Sr2Ge3O8 (C2/m, no. 12); r2SCANh; calculated energy band gap 4.5 eV
ScCuGe (P-62m, no. 189); r²SCAN; average interband ε_2 from 800 to 2500 nm 24.1; spectrally averaged (700–1350 nm) volume-normalised absorption of a small nanosphere in water 4.3 μm² per μm³; spectrally averaged (400–700 nm) volume-normalised absorption of a small nanosphere in water 12.1 μm² per μm³
Mg3WN4 (Pmn2_1, no. 31); an optimally tuned hybrid (PBE-based, with a spin-orbit correction); calculated lowest direct band gap minus fundamental band gap from the optimally tuned hybrid 0.11 eV
Cs2NaCrF6 (R-3m); r2SCAN+U; crystal density 4.45 g/cm^3; E_compound − E_competing phases -41 meV/atom
Hf3SiO8 (P-43m); HSE; formation energy per atom -3.4 eV/atom
Y2PbTe (I4_1/amd, no. 141); r2SCAN+rVV10; r2SCAN BTE mean free path Λ_50 at 50% thermal conductivity accumulation at 300 K 51.3 nm; four-phonon scattering rate of heat-carrying phonons normalized to their total rate at 300 K (Boltzmann equation, r2SCAN functional) 10.7 %
TaMo2B2 (P4/mbm, no. 127); the Boltzmann equation for a metal (on r2SCAN's electron-phonon coupling, with PBEsol's spin-orbit correction); electron MFP at 300 K (r²SCAN, incl. SOC correction if any) 3.6 nm; phonon-limited electrical resistivity at 300 K (r2SCAN, including any spin-orbit correction) 37.74 μΩ·cm; ρ(300 K) for 8 nm × 8 nm wire (r2SCAN, SOC-corrected where applicable) 46.7 μΩ·cm; Drude relaxation time at 300 K 6.12 fs; resistivity along the most resistive direction divided by that along the least resistive (r²SCAN, any spin-orbit correction included) 1.60; phonon-limited resistivity at 300 K along the most conductive direction (r2SCAN, with any spin-orbit correction) 33.02 μΩ·cm
HfAu (P4/nmm, no. 129); the Boltzmann equation for a metal (on r2SCAN's electron-phonon coupling, with PBEsol's spin-orbit correction); electron MFP at 300 K (r²SCAN, incl. SOC correction if any) 8.6 nm; phonon-limited electrical resistivity at 300 K (r2SCAN, including any spin-orbit correction) 18.41 μΩ·cm; ρ(300 K) for 8 nm × 8 nm wire (r2SCAN, SOC-corrected where applicable) 29.1 μΩ·cm; Drude momentum relaxation time of electrons at 300 K in r2SCAN, with any spin-orbit coupling correction included 14.3 fs; resistivity along the most resistive direction divided by that along the least resistive (r²SCAN, any spin-orbit correction included) 2.16; phonon-limited resistivity at 300 K along the most conductive direction (r2SCAN, with any spin-orbit correction) 15.12 μΩ·cm
AgZnInTe3 (C222_1, no. 20), temperature: 300; r2SCAN+rVV10; lattice thermal conductivity along the most conductive direction at 300 K (BTE, r2SCAN) 2.33 W m⁻¹ K⁻¹; isotropic average of the lattice thermal conductivity tensor at 300 K without isotopic disorder (phonon Boltzmann equation, r2SCAN meta-GGA) 2.09 W m⁻¹ K⁻¹; four-phonon scattering rate of heat-carrying phonons normalized to their total rate at 300 K (Boltzmann equation, r2SCAN functional) 25.7 %; r2SCAN BTE mean free path Λ_50 at 50% thermal conductivity accumulation at 300 K 73.1 nm; lattice thermal conductivity κ_a at 300 K from r2SCAN BTE calculations 1.59 W m⁻¹ K⁻¹; b-axis κ_l at T = 300 K obtained by solving the BTE with the r²SCAN functional 2.30 W m⁻¹ K⁻¹
yttrium scandate (Ibca, no. 73); HSE; calculated E_g^dir 5.64 eV
Ba2In2Bi3 (C2/m); r²SCAN; volume per atom 38 Å3/atom
La2Zn2O5 (Pnma, no. 62); r²SCAN; volume per atom 14 Å3/atom
Cu2AlBSe4 (I-4); Boltzmann equation in r2SCAN+rVV10; proportion of κ_L due to wave-like phonon tunnelling at 300 K (Boltzmann equation, r2SCAN) 2.25 %; max/min LTC anisotropy at 300 K (DFT-r2SCAN + BTE) 1.07; lowest principal lattice thermal conductivity at 300 K from the phonon Boltzmann equation with r2SCAN force constants 5.38 W m⁻¹ K⁻¹; average relative linewidth ⟨Γ/ω⟩ at 300 K from the r2SCAN phonon Boltzmann equation 1.70 %; direction-averaged lattice contribution to the thermal conductivity at 300 K from Boltzmann transport theory at the r2SCAN level 5.50 W m⁻¹ K⁻¹
MgCd2O3 (Cmcm, no. 63); HSE; calculated E_g^dir 2.54 eV
PdSiS3 (C2/m, no. 12), (40-1) facet; r²SCAN; γ_surf 0.0 J/m^2
Y4PdZn (F-43m); r²SCAN; bulk modulus B 58 GPa
Lu4Zr3O12 (P-1, no. 2); r2SCAN+rVV10; maximum M_2 (longitudinal acoustic mode) 0.71 10⁻¹⁵ s³/kg; max. Brillouin FOM (n⁷p²/ρv) 89.0 10⁻⁹ m² s/kg; pressure derivative of the average refractive index (dn/dP) 1.32 10⁻³ per GPa; maximum stress-optic coefficient 6.38 per TPa
Sc8C3OS4 (R-3m, no. 166), wavelength: 633, thickness: 10; GGA-PBEsol; reflectance difference between polarizations at 633 nm 4 points; spectrally averaged (400–700 nm) volume-normalised absorption of a small nanosphere in water 12.5 μm² per μm³; spectrally averaged (700–1350 nm) volume-normalised absorption of a small nanosphere in water 10.5 μm² per μm³; average interband ε_2 from 800 to 2500 nm 1.8
Na2Ni3O5 (C2/m); r2SCAN+U; crystal density 5.23 g/cm^3; E_compound − E_competing phases 42 meV/atom; electronic density of states at the Fermi level N(E_F) 0.19 per eV per atom
lanthanum cuprate (Cmce, no. 64); r2SCAN+U; bulk modulus B 134 GPa; vs measured: bulk modulus 113 GPa (single crystal, 297 K, from the measured stiffnesses, resonant ultrasound)
HfAs (P213); r²SCAN; net magnetization 0.0 μB per atom
Mg4In5Al (P4/m); G₀W₀@r2SCAN; inelastic lifetime τ of 2 eV electrons in the G0W0 approximation 10.2 fs; inelastic mean free path of electrons at 2 eV from one-shot GW 12.6 nm; inelastic mean free path of electrons at 5 eV from one-shot GW 2.58 nm; quasihole lifetime at 2 eV from one-shot GW 9.2 fs; hot-hole inelastic mean free path λ_h at 2 eV from one-shot GW 9.5 nm
AgIn3As2Te2 (P-4m2, no. 115); HSEsol; net magnetization 0.0 μB per atom
Sc2OsIr (Fm-3m, no. 225); r²SCAN; crystal density 11.92 g/cm^3; E_compound − E_competing phases 15 meV/atom; cohesive energy (E_coh) 6.60 eV/atom; electronic density of states at the Fermi level N(E_F) 0.47 per eV per atom